When Ge1 Hf1 Si3 Ti1 (C2) (+4.5% shear, axes [001] and [010]) is calculated with rev-vdW-DF2, the near-Fermi-level density of states (DOS, window half-width ≈ 0.2 eV) is 0.343 states/eV per atom, the E_strain is 7.164 meV atom⁻¹ and the shear stress σs is 3.266 GPa.
When N3 Ta2 V1 (R32) is calculated with rev-vdW-DF2, the volume per atom is 10.1 Å³ per atom.